Calculated properties

## (100)-oriented TaCo2B4 surface [Immm], 7.6 Å film
BEEF-vdW results
density of states within about 0.2 eV of the Fermi level: 0.497 states/eV per atom

## (10-10)-oriented IrNi surface [R-3m], 5.3 Å film
DFT-PBEsol results
density of states within about 0.2 eV of the Fermi level: 1.757 states/eV per atom
spin polarisation near the Fermi level: -11.17 %
largest spin moment on one atom: 0.540 μB

## (100)-oriented TiPt3 surface [I4/mmm], 3.9 Å film
HISS results
density of states within about 0.2 eV of the Fermi level: 0.298 states/eV per atom

## (100)-oriented PdAu4Ag3 surface [I4/mmm], 8.1 Å film
vdW-DF-cx results
density of states within about 0.2 eV of the Fermi level: 0.284 states/eV per atom

## Ti3MoAl2 [P-3m1]
MS0 results
density of states within about 0.2 eV of the Fermi level: 0.378 states/eV per atom

## Cu8Sn [I4/mmm]
DFT (r2SCAN) results
remark: doubtful
density of states within about 0.2 eV of the Fermi level: 0.261 states/eV per atom

## YScGa, (100)-oriented slab, about 8 Å thick (on the ordered crystal's own axes), with In for the outermost Ga
SG4 results
density of states within about 0.2 eV of the Fermi level: 1.594 states/eV per atom

## (100)-oriented WCo2Ni surface [I-4m2], 3.5 Å film
DFT-PBEsol results
density of states within about 0.2 eV of the Fermi level: 1.290 states/eV per atom
spin polarisation near the Fermi level: -25.64 %

## (0001)-oriented Sc4Co2Cu surface [R-3m], 21.1 Å film
MS-PBEl results
density of states within about 0.2 eV of the Fermi level: 0.717 states/eV per atom

## (010)-oriented Au4InSn2 surface [Pbam], 10.4 Å film
DFT (LDA) results
density of states within about 0.2 eV of the Fermi level: 0.331 states/eV per atom

## (001)-oriented Ta10Nb surface [C2/m], 21.3 Å film
rev-vdW-DF2 results
density of states within about 0.2 eV of the Fermi level: 1.244 states/eV per atom

## Nb2VAu [P4/mmm]
DFT (r2SCAN) results
density of states within about 0.2 eV of the Fermi level: 0.850 states/eV per atom
mean Fermi velocity: 3.963 10⁵ m/s

## iridium (Ir) [P63/mmc]
DFT (r2SCAN) results
density of states within about 0.2 eV of the Fermi level: 0.968 states/eV per atom
mean Fermi velocity: 5.908 10⁵ m/s

## (110)-oriented Sc3CoIn2 surface [P4/mmm], 4.5 Å film
DFT (r2SCAN) results
density of states within about 0.2 eV of the Fermi level: 0.658 states/eV per atom
spin polarisation near the Fermi level: -19.39 %
largest spin moment on one atom: 1.431 μB

## HfTe2Cl2 [C2/m]
hybrid DFT (HSE06) results
density of states within about 0.2 eV of the Fermi level: 0.164 states/eV per atom

## AuGa, (10-10) film, about 10 Å thick
DFT-PBEsol results
density of states within about 0.2 eV of the Fermi level: 0.430 states/eV per atom